Simulation summary

Crystal  Case  Theory  Remark  Result
amorphous In-Zn oxide (In:Zn = 2:1)  O atom (bonded to 2 In and 1 Zn; 3.26 Å from the defect) at an O vacancy with one H 2.5 Å away (charge -1; as H on metal; the missing O was bonded to 4 In; the metals nearest to the vacant site are In at 1.6 Å, In at 1.9 Å, In at 2.4 Å, In at 2.6 Å and Zn at 3.6 Å)  LAK on r2SCAN geometries  such values missed their lab check; a learned potential made the glass; it may ionize in a larger cell; metals trap two of the electrons, and in HSE06 such forms are almost never as stable as charge +1  ¹⁷O quadrupole coupling constant (C_Q) 4.13 MHz
amorphous In-Ga-Zn oxide (In:Ga:Zn = 2:3:1)  O atom (bonded to 1 Ga and 2 Zn; 3.84 Å from the defect) at an O vacancy (charge +2; the missing O was bonded to 2 Ga and 1 Zn; nearest metals Ga at 1.7 Å, Ga at 2.3 Å, Zn at 2.5 Å, Ga at 3.4 Å and Zn at 3.7 Å)  r2SCAN  such values missed their lab check; a learned potential made the glass; includes a lasting rearrangement of the glass  ¹⁷O quadrupole coupling constant (C_Q) 3.77 MHz; quadrupole asymmetry parameter η 0.55
In-Ga-Zn oxide (amorphous, 1:4:1 metal atomic ratio)  O atom (bonded to 1 In, 2 Ga and 1 Zn; 2.39 Å from the defect) at an O vacancy holding two H (charge +2; as one H on metal and a hydroxyl; the missing O was bonded to 1 In, 1 Ga and 1 Zn; nearest metals Ga at 2.1 Å, Zn at 2.2 Å, In at 2.7 Å, Ga at 2.8 Å and Zn at 3.1 Å)  r2SCAN  such values missed their lab check; a learned potential made the glass  ¹⁷O quadrupole coupling constant (C_Q) 1.52 MHz; quadrupole asymmetry parameter η 0.68
amorphous Ga-Zn oxide (Ga:Zn = 1:5)  O atom (bonded to 4 Zn; 3.71 Å from the defect) at interstitial H (charge +1; as a hydroxyl; nearest metals Zn at 2.5 Å, Zn at 2.6 Å, Zn at 2.6 Å, Zn at 2.7 Å and Zn at 2.7 Å)  r2SCAN  such values missed their lab check; a learned potential made the glass; includes a lasting rearrangement of the glass; the sign means little, as η is near 1  ¹⁷O quadrupole coupling constant (C_Q) -1.46 MHz; quadrupole asymmetry parameter η 0.99